formula  symmetry  case  functional  calculated bandgap energy [eV]
GaBNAs  No. 187  under uniaxial strain of +2% in the [11-20] direction, other dimensions fixed  HSE06@PBE  1.06